Computed values

At the optB88-vdW//r2SCAN+rVV10 level, tetrakis(dimethylamido)hafnium adsorbed on a full inhibitor layer of butanal (bound by butanal → C4H7O* + ½ H2; 5.4 per nm²) on Pt(111) (clean surface) (cell footprint 1.67 nm²) (remark: not checked against measurements; the reference layer relaxed to a lower form) shows a molecular adsorption energy (negative if bound) of -0.81 eV. According to HSE06-D3(BJ)//r2SCAN+rVV10, the reaction O-H* + MoCl5 → O-MoCl4* + HCl on (101)-oriented α-cristobalite SiO₂ with single ≡Si–OH groups at a surface concentration of 4.9 nm⁻² (cell footprint 1.63 nm²) (remark: r2SCAN+rVV10 missed its lab check on barriers; a lower path may exist; a proton moves first, over the path's highest saddle) has a transition-state energy (relative to the separated reactants, after a proton's move) of -1.08 eV and a transition-state energy of a proton's move on adsorption (relative to the separated reactants) of -0.49 eV. According to rev-vdW-DF2//r2SCAN+rVV10, the reaction [C6H5N]H* + HfCl4 → [C6H5N]HfCl3* + HCl at a full inhibitor layer of aniline (bound by aniline → C6H6N* + ½ H2; 2.7 per nm²), less one molecule per cell, on W(110) (clean surface) (cell footprint 1.48 nm²) (remark: not checked against measurements; from a constrained structure, not a true saddle) has a ΔETS (vs. separated reactants) of -1.19 eV and an energy barrier with respect to the adsorbed state of 1.12 eV. At the RPBE//r2SCAN+rVV10 level, the reaction C8H17S* → C8H16 + SH* at a full inhibitor layer of 1-octanethiol (bound by OctSH → C8H17S* + ½ H2; 5.9 per nm²) on Mo(110) (clean surface) (cell footprint 1.54 nm²) (remark: r2SCAN+rVV10 missed its lab check on layers' densities and losses) shows a reaction energy to the adsorbed products of 1.44 eV, a reaction energy ΔE, products fully separated of -0.88 eV and a gaseous product desorption energy of -2.32 eV.